{"compound": "BaSrIn2N2", "space_group": "Imma", "method": "DFT-r2SCAN", "density of states within about 0.4 eV of the Fermi level [states/eV per atom]": 0.194, "highest zone-centre vibration of the computed cell [cm⁻¹]": 592.8, "energy of mixing from SrInN and BaInN in the P4/nmm structure [meV/atom]": 18.65}
{"compound": "W3Co", "space_group": "Pm-3n", "method": "r2SCAN+rVV10", "density of states within about 0.4 eV of the Fermi level [states/eV per atom]": 0.753, "spin polarisation near the Fermi level [%]": -20.63, "largest spin moment on one atom [μB]": 1.664}
{"compound": "Sn3Pb3C4Ge2", "space_group": "Cm", "method": "BEEF-vdW", "density of states within about 0.4 eV of the Fermi level [states/eV per atom]": 0.186, "energy of mixing from Pb3C2Ge and Sn3C2Ge in the Imm2 structure [meV/atom]": 4.349}
{"compound": "Hf4Si3Ge", "space_group": "Pm", "method": "DFT-PBEsol", "density of states within about 0.4 eV of the Fermi level [states/eV per atom]": 0.269, "shear modulus (Hill average) [GPa]": 95.07, "Young's modulus (Hill average) [GPa]": 236.8, "highest zone-centre vibration of the computed cell [cm⁻¹]": 408.5, "energy of mixing from HfGe and HfSi in the Pnma structure [meV/atom]": 4.632, "Poisson's ratio (Hill average)": 0.245}